{"formula": "(0001) face of beta-Si3N4 carrying 6.0 NH2 sites and 6.0 NH sites per nm²", "case": "band of the Ru-C stretch of CH bonded to two C and Ru (2 modes per cell) at the reacting site after the step N-H* + RuCp2 → N-Ru(C5H5)* + CpH, 1.5 nm² cell", "xc": "r2SCAN+rVV10", "remark": "the product may have lower forms; less sure, as it couples to atoms that were held", "weight of the assigned motion in the band [%]": 68}